Computed values

Ag₂PbMnCl₆ [R3̄, rhombohedral] by PBEsol+SOC -> net moment 0.50 μB/atom
LaRuSi2 [P21/m] by DFT-r2SCAN -> lattice constant a 4.543 Å, lattice constant b 4.118 Å, lattice constant c 8.387 Å, density 6.426 g/cm³, mean distance to the nearest neighbour 2.565 Å, β of the conventional cell 102.7 °
ZrMnIrSi [F4̄3m, cubic] by DFT-HSE06 (remark: doubtful) -> mean electron mass 0.36 m_e
ordered PtSe₁.₂Te₀.₈ [P1̄, triclinic] by DFT-HSE06 -> density of states within about 0.4 eV of the Fermi level 0.243 states/eV per atom
Y₂Pd₆B [P4/mmm, tetragonal] by DFT-r2SCAN -> density of states within about 0.4 eV of the Fermi level 0.349 states/eV per atom
InNbO4 [P2/c], Si substituting for In, 1 in 4 by DFT-PBEsol -> substitution energy -0.45 eV
Zr6N2O [Pnnm] by DFT-r2SCAN -> lattice constant a 5.200 Å, lattice constant b 5.656 Å, lattice constant c 9.859 Å, density 6.773 g/cm³, mean distance to the nearest neighbour 2.266 Å, shortest distance between two atoms 2.247 Å
Pt₂AgZn₂ (100) surface [P4/mbm, tetragonal], 11.0-Å-thick slab by r²SCAN+SOC -> work function 4.70 eV
ordered Ba₀.₅Sr₀.₅Ir [Pmc2₁, orthorhombic] by PET-OMat-S (machine-learned potential) -> bulk modulus 54 GPa
K₂Na₂PdPtAs₄ [C2/m, monoclinic] by MACE-MPA-0 (machine-learned potential) -> energy of formation -0.49 eV/atom
Mg₅Cu (101̄0) surface [P6̄2m, hexagonal], 18.4-Å-thick slab by DFT-r2SCAN -> work function 3.44 eV
RuPt12Pd3 [P4/mmm] by HSE12 -> density of states within about 0.4 eV of the Fermi level 0.934 states/eV per atom
SnGe [C2/m] by DFT-r2SCAN -> energy of formation 0.03 eV/atom
Ta₂Mo₃S₅Se₅ [Cm, monoclinic], nanosheet, number of layers: 1 by HSE06+D3(BJ) (remark: doubtful: it includes the strain energy of another functional's geometry) -> energy of formation -0.81 eV/atom
Sc₃SbSe₂ (010) surface [C2/c, monoclinic], 17.6-Å-thick slab by DFT-r2SCAN -> density of states within about 0.2 eV of the Fermi level 0.573 states/eV per atom
CaMn₄Al₈ [I4/mmm, tetragonal], Ni_Mn, with 12.5% nickel by DFT-r2SCAN -> density of states within about 0.4 eV of the Fermi level 0.476 states/eV per atom, spin polarisation near the Fermi level -37.07 %, net spin moment of the cell 20.03 μB, largest spin moment on one atom 3.126 μB
α-cristobalite GeO₂ [P4₁2₁2, tetragonal], Fe_Ge, 1/8 substitution by DFT-r2SCAN -> substitution energy 2.31 eV
Sc₂MnGe₂ (100) surface [P4/mbm, tetragonal], 13.0-Å-thick slab by PET-OMat-S (machine-learned potential) (remark: not the ground state) -> surface energy 1.60 J/m2
In₇Al₂₈As₁₂S₂Sb₂₁ [P1, triclinic], intermediate pair by DFT-r2SCAN -> interaction energy of the pair (negative for attraction) 0.099 eV
L12 TiPd3 [Pm-3m], Ta substituting for Ti, 1 in 8 by DFT-PBEsol -> substitution energy 1.10 eV
Ga5Al3Sb8 [Cm], neutral Sb-on-Ga antisite (site 3 of 5), 48-atom cell by DFT-r2SCAN (remark: doubtful) -> net spin moment of the cell 0.179 μB, largest spin moment on one atom 0.020 μB
Au₄AgSn [C2/m, monoclinic] by r²SCAN+SOC -> computed band gap 0.00 eV
Al₆AsSb₅ (100) surface [C2, monoclinic], 6.4-Å-thick slab by DFT-PBEsol -> surface energy 0.67 J/m2
Sr₄Mg₂BiP₃ [Cm, monoclinic] by DFT (LDA) -> hole mass (harmonic mean over directions) 0.281 m_e
MoPtNi₄ [F4̄3m, cubic] by DFT (LDA) -> density of states within about 0.4 eV of the Fermi level 1.005 states/eV per atom
Ti₂PdAl₈ [P4/mmm, tetragonal] by optB86b-vdW -> density of states within about 0.4 eV of the Fermi level 0.494 states/eV per atom
Sn2OFBr [Cmme] by DFT-HSE06 -> computed smallest direct gap 2.707 eV
Ba₃Cu₂Si₄ (110) surface [C2/m, monoclinic], 7.7-Å-thick slab by DFT (LDA) -> density of states within about 0.2 eV of the Fermi level 0.676 states/eV per atom
PtSe2, sheet by DFT-r2SCAN -> lattice constant a 3.703 Å, height between the outermost atoms 2.637 Å
AuCuSn2 [P-3m1] by DFT-r2SCAN -> energy of formation -0.07 eV/atom
scheelite-type BaMoO₄, Pd_Mo, 1/4 substitution by r²SCAN+rVV10 (remark: doubtful) -> computed widest gap near the Fermi level 2.186 eV; vs expt.: undoped BaMoO4 (scheelite, I41/a): optical gap 4.47 eV (powder, ball-milled 30 min at 850 rpm, crystallite size 27 nm, UV-Vis absorption)
HfAg₃ [P4/nmm, tetragonal] by SG4 (remark: doubtful: it includes the strain energy of another functional's geometry) -> energy of formation -0.03 eV/atom